(OF2)(PF5) (Pm) / HSE06 / theoretical band gap 6.19 eV